Computed values

When rhombohedral ordered NiSe1.5S0.5 (R-3) (NSP calculation) is calculated with r2SCAN+rVV10, the formation energy is -0.27 eV per atom.
When trigonal CoTeBr (P3m1) is calculated with r2SCAN+rVV10, the formation energy is -0.29 eV per atom.
We ran r²SCAN on RbLiLu2Te4 (R-3m) and found that its formation energy is -1.51 eV per atom.
We ran r²SCAN on orthorhombic Fe7ZnAs8 (Pbam) and found that its formation energy is -0.03 eV per atom.
We ran r2SCAN+rVV10 on Cs2RbInCl6 (P1) and found that its formation energy is -2.01 eV per atom.
When orthorhombic CrSeCl (Pmmn) is calculated with r2SCAN+rVV10, the formation energy is -1.16 eV per atom.
When cubic Ba2InPuO6 (Fm-3m) is calculated with r²SCAN, the formation energy is -2.86 eV per atom.
We ran r2SCAN+rVV10 on orthorhombic RbLuMnTe3 (Cmcm) and found that its formation energy is -1.25 eV per atom.
We ran r²SCAN on monoclinic K3Fe4Ni2As6 (C2/m) and found that its formation energy is -0.39 eV per atom.
When tetragonal Li2LaBO4 (I-42m) is calculated with r²SCAN, the formation energy is -2.79 eV per atom.
We ran r2SCAN+rVV10 on triclinic B7O9F3 (P1) (NSP calculation) and found that its formation energy is -2.64 eV per atom.
When triclinic PdTeCl2 (P-1) is calculated with r2SCAN+rVV10, the formation energy is -0.66 eV per atom.
We ran r²SCAN on RuZn3 (Pm-3m) and found that its formation energy is -0.17 eV per atom.
We ran r²SCAN on tetragonal Ti5Mo5Ge2B4 (I4) and found that its formation energy is -0.64 eV per atom.
When hexagonal YMgCu (P-62m) is calculated with GGA-PBE, the formation energy is -0.23 eV per atom.
We ran r²SCAN on monoclinic CrVO4 (C2) and found that its formation energy is -2.41 eV per atom.
We ran r2SCAN+U on orthorhombic LiCr2O4 (Imma) and found that its formation energy is -2.18 eV per atom.
We ran GGA-PBE on monoclinic Sr2LuRuO6 (P21/c) and found that its formation energy is -2.45 eV per atom.
We ran GGA-PBE on tetragonal Au4In (I4/m) and found that its formation energy is -0.10 eV per atom.
When orthorhombic RbFe4Pa3O12 (Amm2) is calculated with r2SCAN+U, the formation energy is -2.77 eV per atom.
We ran r²SCAN on rhombohedral Re5Os3Pd4 (R3m) and found that its formation energy is -0.05 eV per atom.
We ran GGA-PBE on trigonal Ti5Nb2In2B10 (P3m1) and found that its formation energy is -0.84 eV per atom.
We ran r²SCAN on trigonal RaPa2O6 (P-3m1) and found that its formation energy is -3.74 eV per atom.
We ran LAK on orthorhombic K2P3 (Fddd) and found that its formation energy is -0.59 eV per atom.